With HISS+SOC, we obtain for the (100) facet of La2AgCu (Pmn21) (4.7 Å thick layer) a calculated E_gap of 0.00 eV.
Calculations on SrScCuSeTe2 (Cmcm) with r²SCAN-L (remark: doubtful: it includes the strain energy of another functional's geometry) yield an enthalpy of formation of -1.36 eV/atom.
With rVV10, we obtain for Hf2TiSSe5 (Cm) a mean density of states in a window of roughly ±0.4 eV centred on EF of 0.220 states/eV per atom.
Calculations on the (11-20) facet of BaSc2S3 (P-3m1) (3.8 Å thick layer) with r²SCAN+SOC yield a mean density of states in a window of roughly ±0.2 eV centred on EF of 0.541 states/eV per atom.